## Cd4Se3S in P-43m, #215, neutral vacant cadmium site, 32-atom supercell
PBEsol results
avg. 1NN radial relaxation around the defect (+ outward, − inward): -0.212 angstrom
maximum host-atom displacement: 0.263 angstrom

## AlGa3N4, nanosheet
PET-OMat-S (machine-learned potential) results
remark: doubtful: the cell and its end members may not have kept one structure
E_mix (reference: AlN and GaN sheets of the same type): 4.422 meV/atom

## Ni2PI in Pmn21, #31
PBE results
calculated energy gap: 0.0 eV

## bcc Fe in Im-3m
PBEsol results
DOS near E_F (about ±0.4 eV): 0.929 states/eV per atom
spin polarisation near the Fermi level: 35.76 %
largest single-site spin moment (m_max): 2.127 Bohr magnetons
measured: ordered moment = 2.18 μB (for Fe, net of 3d and 4s parts, neutron diffraction)

## chalcopyrite copper aluminium disulphide (110) surface in I-42d, #122, 3.8 Å thick
PW91+U results
ionization potential (IP): 6.5 eV

## half-Heusler TiPtSn in F-43m, neutral O interstitial, 24-atom cell, from the pure elements
MACE-MPA-0 (machine-learned potential) results
ΔE_f: -1.2 eV

## SnGe2SeTe2 in P3m1, #156, neutral vacant germanium site (6-fold site), 24-atom simulation cell, with respect to the elemental phases
LDA results
remark: doubtful
ΔE_f: 0.6 eV

## delta-WN in P-6m2, (11-20) surface, 5.7 Å film
PBEsol results
surface energy σ: 2.0 J/m^2

## Ga2Te2ClI in P2/m, #10, nanosheet, 1L
PBE+D3(BJ) results
remark: doubtful
ionization potential (IP): 6.1 eV

## InPb in C2/m, #12
PBEsol results
minimum distance between any two atoms: 3.381 angstrom

## Sc5AlN6 in C2/m, (100) surface, 19.9 Å film
PBEsol results
vacuum work function: 3.4 eV

## B19 TiPd in Pmma
r2SCAN results
calculated energy gap: 0.0 eV

## AlGa3Sb4 in P-43m
PBEsol results
crystallographic density D_x: 5.225 g cm⁻³
average nearest-neighbor distance: 2.651 angstrom
cell length a: 6.126 angstrom
average distance d_avg from Ga to the 4 nearest atoms: 2.649 angstrom
average distance d_avg from Al to the 4 nearest atoms: 2.662 angstrom

## LaYScAlO6 in I-4, #82
MACE-MPA-0 (machine-learned potential) results
ΔE_mix vs. I-42m LaYAl2O6 and I-42m LaYSc2O6: -0.126 meV/atom

## Pb2SSe (11-20) surface in R-3m, #166, 6.5 Å thick
PET-OMat-S (machine-learned potential) results
surface energy σ: 0.5 J/m^2

## Ge2Bi2InGaSe8, sheet
optB88-vdW results
remark: doubtful
ionization potential (IP): 5.6 eV

## InGaAlP3 in P3m1, #156
RPBE+D3 results
remark: doubtful: it includes the strain energy of another functional's geometry
E_f: -0.4 eV/atom

## VWSi2C4 in P3m1, neutral C vacancy (next to 3 Si and 1 V), 32-atom cell
PBE results
avg. 1NN radial relaxation around the defect (+ outward, − inward): -0.112 angstrom
maximum host-atom displacement: 0.267 angstrom

## Ba2AlAs in Amm2, (010) surface, 7.6 Å film
PBE results
vacuum work function: 2.9 eV

## Hf2Te3S3, Zr substituting for Hf (10-fold site) in a sheet, under +1% of biaxial strain in its plane, 25% Zr
PBEsol results
thickness between the outermost atoms: 6.429 angstrom
average bond length at the dopant site (2 nearest neighbors): 2.592 angstrom
per-atom area change ΔA/A_0: 0.000 %

## InGaAlPAs2 in Cc
PBE results
remark: doubtful: it includes the strain energy of another functional's geometry
ΔE_mix vs. Cm In2AlPAs2 and Cm Ga2AlPAs2: 4.522 meV/atom

## Zn3TeN4 in Pmn21
HSE06@PBE results
calculated energy gap: 1.7 eV

## LaCu2InO4 in C2/m, #12
SevenNet-l3i5 (machine-learned potential) results
remark: without LO-TO splitting
highest optical phonon frequency at Γ: 631 cm^-1

## sodium lutetium sulfide in R-3m, #166, substitutional arsenic impurity at the sulfur site, site fraction 1/14
r2SCAN results
energy of substitution: 3.5 eV

## Al3GaO6 in R3, #146, substitutional molybdenum impurity at the aluminum site (site 3 of 3), site fraction 1/12
PBEsol results
total spin magnetic moment of the cell: 3 Bohr magnetons

## ZnAlInSe4 in I-4, #82
PBE results
mean atomic volume: 26 Å^3/atom

## CdMg3Zn2O6 in P1, #1
PBEsol results
E_f: -2.0 eV/atom

## TiTaCoAl3 in Amm2
MACE-MPA-0 (machine-learned potential) results
mean atomic volume: 15 Å^3/atom

## YScAl2O6 in Imm2
mBJ results
reciprocal of the direction-averaged inverse hole effective mass: 1.450 mₑ

## BeSnP2, slab cut parallel to the (110) plane, with a thickness of about 10 Å, orientation given in the ordered crystal's own axes
r2SCAN results
ionization potential (IP): 5.4 eV

## InAl2As3 in P3m1, #156, neutral vacant arsenic site (next to 3 Al and 1 In), 54-atom supercell
PBEsol results
remark: doubtful: the moment doesn't fit the electron count, so bands are partly filled on this k-mesh
total spin magnetic moment of the cell: 0.750 Bohr magnetons
largest single-site spin moment (m_max): 0.039 Bohr magnetons

## InAl2N3, slab cut parallel to the (11-20) plane, with a thickness of about 10 Å, orientation given in the ordered crystal's own axes
PBEsol results
ionization potential (IP): 5.3 eV